SevenNet-l3i5 (machine-learned potential) predicts that CaY2Al9 [R-3m] has an elastic stiffness coefficient c44 of 16.50 GPa, a ν_VRH of 0.368, an isotropic aggregate VP of 5.411 km/s, a transverse elastic wave velocity in the polycrystal of 2.472 km/s and a Debye temperature from elastic wave velocities of 304.5 K.
HSE06 gives MgAgPtZn [F-43m] a density of states N(E) averaged over approximately EF ± 0.2 eV of 0.265 states/eV per atom and a ⟨vF⟩ of 12.50 10⁵ m/s.
r2SCAN gives Mg4Zn3Ga [P4/mmm] (remark: doubtful: the k-mesh, or the interpolation on it, may be too coarse) a lattice parameter along the a axis of 3.242 Å and a lattice parameter c of 13.48 Å.
MACE-MPA-0 (machine-learned potential) gives YRh [P63/mmc] a heat of formation of -0.76 eV per atom. Experiment gives YRh (Pm-3m) a formation enthalpy of -152 kJ/mol (298 K, high temperature calorimetry).
r2SCAN predicts that BeMgSn2Sb4 [I-42m] has a heat of formation of -0.11 eV per atom.
r2SCAN gives MnF2Cl2 [P2/c] (under 4.5 GPa) a magnetic moment of 0.60 Bohr magnetons per atom.
WC predicts that SrLaAu2P2 [P-3m1] (-3.6% uniaxial strain along [11-20]) has an atomic volume of 22.1 Å³ per atom.
optB88-vdW gives Mg2SeTe [R-3m] a heat of formation of -1.13 eV per atom.
PBEsol gives ScZrRuPt [F-43m] (remark: without LO-TO splitting) a highest-frequency Γ mode without LO–TO splitting of 246 cm-1.
HSE06 predicts that Mo4InGeC2 [P-6m2] has a density of states N(E) averaged over approximately EF ± 0.2 eV of 0.411 states/eV per atom.
PBEsol predicts that WGeO4 [I41md] (remark: doubtful: the cell and its end members may not have kept one structure) has a formation energy referenced to the P42/mnm phases of GeO2 and WO2 of 110.2 meV per atom.
PET-OMat-S (machine-learned potential) gives VCu2 [Immm] (remark: without LO-TO splitting) a highest-frequency Γ mode without LO–TO splitting of 263 cm-1.
PBEsol predicts that BaSr2Zn3O6 [C2] (remark: without LO-TO splitting) has a highest-frequency Γ mode without LO–TO splitting of 621 cm-1.
r2SCAN predicts that Ba2SrAl2O6 [C2/m] has an atomic volume of 17.0 Å³ per atom.
r2SCAN gives MgV2S4O2 [Cm] a mean nearest-neighbour distance of O of 1.763 Å and a mean nearest-neighbour distance of S of 2.116 Å.
PBEsol predicts that In4BAs3Sb2 [Cm] has a bulk modulus B0 of 57 GPa.
r2SCAN+rVV10 predicts that NbCo5 [F-43m] (under 6 GPa) has an atomic volume of 11.6 Å³ per atom.
HISS gives In2Al5As4Bi3 [R3m] (+1.6% uniaxial strain along [1-100], other dimensions held) a theoretical electronic band gap of 0.00 eV.
PET-OMat-S (machine-learned potential) gives Hf4Ta2Nb2SiGe3 [C2] a heat of formation of -0.61 eV per atom.
LDA predicts that Sc3ZnC [Pm-3m] has a heat of formation of -0.43 eV per atom.
r2SCAN predicts that RbK2NaCl4 [P2/m] has an average of the 6 shortest interatomic distances from the Cl site of 3.122 Å.
TM gives ZrPt2SSe5 [P3m1] a density of states N(E) averaged over approximately EF ± 0.2 eV of 0.114 states/eV per atom.
HSE06 predicts that CdPbGeO4 [Pmc21] (remark: doubtful) has a theoretical electronic band gap of 0.34 eV.
PBEsol predicts that SrAg2S2 [I41/amd] (remark: without LO-TO splitting) has a highest-frequency Γ mode without LO–TO splitting of 349 cm-1.
PBEsol gives Sn3GeTe4 [Pm-3m] an atomic volume of 29.5 Å³ per atom.
vdW-DF3-opt1 gives RuRhPt4Al6 [I4/mmm] an atomic volume of 14.2 Å³ per atom.
LDA gives La2PtPdP2 [P-6m2] ((0001) in-plane biaxial strain of -2%) (remark: doubtful) an elastic strain energy of 14.53 meV per atom.
vdW-DF2 gives rhombohedral BiAlO3 [R3c] an atomic volume of 12.2 Å³ per atom.
PBEsol predicts that scandium orthotantalate [I-4m2] (-2.25% strain along the [001] axis, no transverse cell relaxation) has a frequency of the lowest Γ-point optical mode (negative values denote imaginary frequencies) of 112.8 cm-1.
r2SCAN+D3(BJ) predicts that HfZrAu2Al2 [Amm2] (remark: doubtful: the cell and its end members may not have kept one structure) has a formation energy referenced to the P-6m2 phases of ZrAuAl and HfAuAl of -10.98 meV per atom.
PBEsol gives Cd3GeN [Pm-3m] (remark: without LO-TO splitting) a highest-frequency Γ mode without LO–TO splitting of 391 cm-1.
optPBE-vdW gives Sb4Se3 [R-3m] (+2% strain along the [1-100] axis, no transverse cell relaxation) an elastic strain energy of 2.711 meV per atom and a uniaxial tensile stress (negative in compression) of 1.483 GPa.